Simulation summary

According to DFT-PBEsol, tetragonal Ti$_{2}$EuLaO$_{6}$ (P4/mmm) has a formation energy of -3.3 eV/atom.